DFT results

Within transition-state theory on rev-vdW-DF2//r²SCAN+rVV10 (no better than guessing on published processes), the initial uptake of MoCl5 after the inhibitor pyridine (100 Pa; a full layer wherever it stays) on clean Mo(110) vs. amorphous TiO2 with 4.1 OH/nm² (precursor supplied at 10 Pa) (remark: this method missed its lab check on sticking probabilities; first steps on ideal surfaces, not a film's selectivity; one patch of a glass that a learned potential made; the limits are for a further step that takes 1 s or no time; this approach missed its lab check on selectivity; uptake on Mo(110) may be too high) is found to have a lower limit of log10 of the uptake rate on Mo(110) over that on TiO2 (400 °C) of -6.6, a lower limit of log10 of the uptake rate on Mo(110) over that on TiO2 (550 °C) of -8.5, a upper limit of log10 of the uptake rate on Mo(110) over that on TiO2 (400 °C) of 1.2 and a upper limit of log10 of the uptake rate on Mo(110) over that on TiO2 (550 °C) of 1.9.